First-principles data

1. single Nb atom adsorbed on monolayer WS$_{2}$, adsorbed without reacting with the surface: DFT-PBEsol (remark: the same calculation in r2SCAN+rVV10 missed its lab check; the intact adatom is only metastable; the program warned about an electronic state) binding energy against the free atom (positive if bound) 2.68 eV
2. isolated Ir adatom on clean m-WO$_{3}$(001), adsorbed without reacting with the surface: r2SCAN+rVV10 (remark: this method missed its lab check; an atom lies within the surface) binding energy against the free atom (positive if bound) 3.82 eV
3. a single Ni adatom on bare C54-TiSi2(001), including any reaction with the surface: r2SCAN+rVV10 (remark: this method missed its lab check; may include a change of the surface itself; it reacts with the surface, and a lower structure may well be missing; the thin slab distorts; the surface is metastable, as it has a lower form) binding energy against the free atom (positive if bound) 5.51 eV
4. one Pd atom adsorbed on clean p(2×2)-reconstructed Ge(100) with asymmetric dimers, allowing chemical reaction with the surface: HSE06+D3(BJ)//r2SCAN+rVV10 (remark: the same calculation in r2SCAN+rVV10 missed its lab check; an atom lies within the surface; it reacts with the surface, and a lower structure may well be missing) binding energy against the free atom (positive if bound) 3.81 eV